DFT results

rutile TiO₂(110), fluorinated and reconstructed, carrying terminal plus bridging F after substitution of 5.2 O per nm² by 2 F apiece, 1.15 nm² supercell / r2SCAN+rVV10 (remark: a rebuilt layer, which a real surface needn't reach; sensitive to the slab's thickness) / pre-modification mean Bader charge, lifted surface Ti bonded to 2 added F 2.40 e / post-modification mean Bader charge, lifted surface Ti bonded to 2 added F 2.45 e / mean length of the intact back bonds to F, O before the modification (lifted surface Ti bonded to 2 F of the added atoms) 1.972 Å / mean length of the intact back bonds to F, O after the modification (lifted surface Ti bonded to 2 F of the added atoms) 2.014 Å
TiO₂-terminated tetragonal SrTiO₃(001), initially clean, with 0.8 HBr nm⁻² adsorbed, 1.21 nm² supercell / r2SCAN+rVV10 / average Bader charge, before surface modification, on surface O atoms that receive 1 added H -1.25 e / mean Bader charge of surface O bonded to 1 added H, after modification -1.30 e / mean length of the intact back bonds to Sr, Ti before the modification (surface O bonded to 1 H of the added atoms) 2.309 Å / mean length of the intact back bonds to Sr, Ti after the modification (surface O bonded to 1 H of the added atoms) 2.605 Å
initially bare a-HfO₂ with 15.1 HF adsorbed per nm², 1.20 nm² supercell / r2SCAN+rVV10 (remark: a rebuilt layer, which a real surface needn't reach; one patch of a glass that a learned potential made) / pre-modification mean Bader charge, lifted surface O bonded to 3 added H -1.32 e / post-modification mean Bader charge, lifted surface O bonded to 3 added H -1.24 e
formerly bare GaN(101̄0) after exchanging 4.1 N per nm² for F at 3 F per N, 0.99 nm² supercell / r2SCAN+rVV10 / average Bader charge, before surface modification, on surface Ga atoms that receive 1 added F 1.67 e / mean Bader charge of surface Ga bonded to 1 added F, after modification 1.74 e / average initial length of the Ga–N back bonds left unbroken by the modification, for surface Ga atoms that bond to 1 added F 1.941 Å / avg. Ga-N back bond length, modified surface, intact bonds, surface Ga with 1 added F 1.904 Å
reconstructed alpha-cristobalite SiO₂(101) slab with NH₂, 3.7 HF per nm² adsorbed, 1.63 nm² supercell / r2SCAN+rVV10 (remark: the surface is metastable, as it has a lower form) / average Bader charge, before surface modification, on surface N atoms that receive 1 added H -1.61 e / mean Bader charge of surface N bonded to 1 added H, after modification -1.11 e
Cl/Si₀.₅Ge₀.₅(100)-p(2×2) (buckled dimers) at 9.8 Cl nm⁻², from the clean surface, 1.23 nm² supercell / r2SCAN+rVV10 (remark: a rebuilt layer, which a real surface needn't reach; one random arrangement of the alloy) / average Bader charge, before surface modification, on surface Si atoms that receive 1 added Cl 0.06 e / mean Bader charge of surface Si bonded to 1 added Cl, after modification 0.78 e / average intact back-bond distance to Ge and Si prior to modification, for surface Si subsequently coordinated by 1 added Cl 2.370 Å / avg. length of intact Si–Ge/Si–Si back bonds, after modification, surface Si with 1 added Cl 2.415 Å
O adsorbed on clean Ta(110), coverage 19.6 nm⁻², 0.92 nm² supercell / r2SCAN+rVV10 (remark: a rebuilt layer, which a real surface needn't reach) / average Bader charge, before surface modification, on surface Ta atoms that receive 1 added O 0.11 e / mean Bader charge of surface Ta bonded to 1 added O, after modification 0.43 e / mean Ta–Ta back-bond length before modification, for back bonds that stay intact, surface Ta bonded to 1 of the added O 2.832 Å / mean bond distance from surface Ta carrying 1 added O to its back-bonded Ta neighbours, intact bonds, after modification 2.914 Å
initially bare Ag(111), after adsorbing 20.8 O per nm², 0.86 nm² cell / r2SCAN+rVV10 (remark: a rebuilt layer, which a real surface needn't reach; the slab may be too thin) / average Bader charge, before surface modification, on surface Ag atoms that receive 2 added O 0.01 e / mean Bader charge of surface Ag bonded to 2 added O, after modification 0.44 e / mean Ag–Ag back-bond length before modification, for back bonds that stay intact, surface Ag bonded to 2 of the added O 2.880 Å / mean bond distance from surface Ag carrying 2 added O to its back-bonded Ag neighbours, intact bonds, after modification 3.074 Å
initially clean NiAl(110) after adsorption of 8.7 N atoms per nm², 0.92 nm² supercell / r2SCAN+rVV10 (remark: a rebuilt layer, which a real surface needn't reach) / pre-modification mean Bader charge, lifted surface Al bonded to 3 added N 1.68 e / post-modification mean Bader charge, lifted surface Al bonded to 3 added N 2.44 e / average length of the intact Al–Ni back bonds before surface modification (lifted surface Al bonded to 3 added N) 2.448 Å / average length of the intact Al–Ni back bonds after surface modification (lifted surface Al bonded to 3 added N) 2.575 Å
initially bare monoclinic WO3(001), after adsorbing 1.8 HF per nm², 1.08 nm² cell / r2SCAN+rVV10 / average Bader charge, before surface modification, on surface W atoms that receive 1 added F 3.12 e / mean Bader charge of surface W bonded to 1 added F, after modification 3.24 e / average initial length of the W–O back bonds left unbroken by the modification, for surface W atoms that bond to 1 added F 1.929 Å / avg. W-O back bond length, modified surface, intact bonds, surface W with 1 added F 1.908 Å
initially bare CoSi2(111), ending in a Si-Co-Si trilayer, after adsorbing 16.4 Cl per nm², 1.10 nm² cell / r2SCAN+rVV10 (remark: a rebuilt layer, which a real surface needn't reach; r2SCAN+rVV10's magnetism here may be an artefact) / average Bader charge, before surface modification, on surface Si atoms that receive 1 added Cl 0.41 e / mean Bader charge of surface Si bonded to 1 added Cl, after modification 0.96 e / average initial length of the Si–Co back bonds left unbroken by the modification, for surface Si atoms that bond to 1 added Cl 2.264 Å / avg. Si-Co back bond length, modified surface, intact bonds, surface Si with 1 added Cl 2.366 Å
Br adsorbed on clean Pd(111), coverage 3.8 nm⁻², 0.79 nm² supercell / r2SCAN+rVV10 (remark: its electronic state is in doubt; r2SCAN+rVV10's magnetism here may be an artefact) / average Bader charge, before surface modification, on surface Pd atoms that receive 1 added Br -0.04 e / mean Bader charge of surface Pd bonded to 1 added Br, after modification 0.07 e / mean Pd–Pd back-bond length before modification, for back bonds that stay intact, surface Pd bonded to 1 of the added Br 2.754 Å / mean bond distance from surface Pd carrying 1 added Br to its back-bonded Pd neighbours, intact bonds, after modification 2.753 Å